Simulation summary

| Compound | Space group | Theory | Result |
|---|---|---|---|
| garnet-type Al₂Co₃Si₃O₁₂ | - | r²SCAN+U | distance to the convex hull 13 meV atom⁻¹; density 4.48 g/cm^3 |
| Li₂RbSeCl | #107 | r²SCAN with spin–orbit coupling | valence-band spin splitting 11 meV; conduction band spin-splitting energy 0.00 meV |
| La3SbO7 | Cmcm | r²SCAN | electron DOS effective mass 0.64 m₀; conduction-band effective DOS at 300 K 1.3e+19 per cm³; E_CB2 − E_CB1 1.11 eV; effective hole mass 2.1 m₀; density of states effective mass of holes 2.5 m₀; effective density of states in the valence band at 300 K 1e+20 per cm³ |
| Sn₂Zr₃HfN₂ | #156 | r²SCAN | electron occupation of the 5p subshell per tin atom 2.8; DOS-weighted average of E − E_F over occupied Sn 5p states -3.53 eV; electron occupation of the 2p subshell per nitrogen atom 4.0; DOS-weighted average of E − E_F over occupied N 2p states -5.63 eV |